Calculated properties

| crystal | space group | case | functional | remark | result | lab value |
|---|---|---|---|---|---|---|
| rhombohedral potassium titanium selenide (KTiSe2) | R3m | (0001) biaxial strain, ε = -4.5% | PET-OMat-S (machine-learned potential) | - | volume 23.0 Å³ per atom | - |
| tetragonal Hf2Ba2N3F3 | P4mm | - | PET-MAD-S 1.6 (machine-learned potential) | doubtful: it relaxed to a cell whose proportions differ from the given one's by over 8%; without LO-TO splitting | highest-frequency Γ mode without LO–TO splitting 867 cm⁻¹ | - |
| monoclinic nickel manganese niobium oxide (NiMn2NbO8) | C2/c | - | PBE+U | - | largest local spin magnetic moment μ_spin 3.340 μB | - |
| hexagonal hafnium molybdenum nitride (HfMoN2) | P-6m2 | - | PET-OMAD-S (machine-learned potential) | - | formation enthalpy -1.10 eV per atom | - |
| Al2AsSb | P3m1 | - | r2SCAN+D3(BJ)-ATM | without LO-TO splitting | highest-frequency Γ mode without LO–TO splitting 380 cm⁻¹ | - |
| HfTi2Mo3N6 | P3m1 | - | SCAN | - | formation enthalpy -1.06 eV per atom | - |
| ZrWTe8 | P422 | +1.2% biaxial strain in the (001) plane | PBEsol | - | lattice constant a 6.540 Å; unit-cell parameter c 6.833 Å; volumetric mass density 7.363 g/cc; average distance from each atom to its closest neighbor 2.840 Å; shortest W nearest-neighbour distance 2.828 Å; distance from tungsten to the furthest atom in its first coordination sphere 2.828 Å | - |
| V | Im-3m | - | PBE | - | bulk modulus K 183 GPa | bulk modulus 158 GPa |
| orthorhombic Hf3CN2 | Immm | - | PET-OMat-S (machine-learned potential) | - | minimum optical phonon frequency ω_min at the Γ point (imaginary modes negative) 128.3 cm⁻¹ | - |
| zinc-blende ZnSe | F-43m | -1% uniaxial strain along [111] | PBEsol | - | calculated E_g 1.20 eV | unstrained ZnSe (cubic, F-43m): band gap 2.67 eV (300 K) |
| tetragonal ordered PbHf0.5Ti0.5O3 | P4/mmm | - | r2SCAN | - | calculated E_g 2.03 eV | - |
| rhombohedral hafnium tantalum molybdenum carbide (HfTa2MoC4) | R3m | +3% uniaxial deformation along [1-100], cell otherwise fixed | PBEsol | - | near-Fermi-level density of states (DOS, window half-width ≈ 0.2 eV) 0.333 states/eV per atom; E_strained − E_unstrained 17.29 meV per atom; uniaxial stress (tension positive) 16.33 GPa | - |
| RuCoPdSi6 | P3m1 | - | PBEsol | - | formation enthalpy -0.41 eV per atom | - |
| K2CuBiBr6 | Fm-3m | - | PET-MAD-S 1.6 (machine-learned potential) | - | volume 32.5 Å³ per atom | - |
| tetragonal iridium(IV) selenide | P42/mnm | - | revPBE | - | near-Fermi-level density of states (DOS, window half-width ≈ 0.2 eV) 1.203 states/eV per atom | - |
| orthorhombic ordered Ge0.5Si0.5O2 | P21212 | +2.4% biaxial (100) strain at constant perpendicular cell length | GLLB-SC | - | calculated lowest direct bandgap 4.671 eV | - |